Task: estimate the HSE06 result for a (110) film of Ba3Zn2Ge4 (about 8 Å thick (on the ordered crystal's own axes)) (remark: doubtful: this k-mesh is coarse for a metal).
Answer: WF 3.0 eV

Q: What does r2SCAN give for the GaGe₂Sb (110) surface [I4̄2d] (film thickness 10.4 Å)?
A: The WF is 4.5 eV.

Q: What does r2SCAN give for the Al₂LaMgPt₄ (112̄0) surface [R3̄m] (film thickness 10.7 Å)?
A: The WF is 4.1 eV.

Task: estimate the HISS result for a (110) thin film of Au₂Y₃Zn (around 13 angstroms thick, outermost gold swapped out for silver).
Answer: WF 3.5 eV

Q: What does LDA give for a (110) thin film of GaN (around 8 angstroms thick, outermost gallium swapped out for indium) (remark: doubtful)?
A: The WF is 4.0 eV.

Q: What does r2SCAN give for the LaO₂ (010) surface [P1̄] (film thickness 12.7 Å)?
A: The WF is 3.8 eV.

Task: estimate the HSE06 result for the (001) surface of Ca3Ni4In4 [I-43m] (3.8 Å film).
Answer: WF 4.3 eV

Q: What does r²SCAN+rVV10 give for the (110) surface of MnAu2Zn [Fm-3m] (6.6 Å film)?
A: The WF is 4.6 eV.

Task: estimate the HSE06 result for the Al₃Pt₂ (112̄0) surface [P3̄m1] (film thickness 4.2 Å).
Answer: WF 4.8 eV

Task: estimate the AM05 result for the Pt₃Rh₂ (101) surface [I4/mmm] (film thickness 8.1 Å).
Answer: WF 4.8 eV

Q: What does HISS give for a two-dimensional crystal of Mo₃S₅Se₅Ta₂ [Cm] (1 layer thick) (remark: doubtful)?
A: The WF is 5.9 eV.

Q: What does r²SCAN+rVV10 give for the (110) surface of half-Heusler TiNiGe [F-43m] (5.9 Å film)?
A: The WF is 4.3 eV.

Q: What does LDA give for the (110) surface of Rh2NiAl [Fm-3m] (8.3 Å film)?
A: The WF is 5.0 eV.

Q: What does r2SCAN give for the Ge₂TaZr₂ (100) surface [P4/mbm] (film thickness 3.5 Å)?
A: The WF is 4.0 eV.

Task: estimate the r2SCAN result for the (100) surface of Nb3Al8 [C2/m] (4.6 Å film).
Answer: WF 4.0 eV

Task: estimate the r²SCAN+rVV10+SOC result for the CGaTi₂ MAX phase (101̄0) surface (film thickness 13.2 Å).
Answer: WF 3.9 eV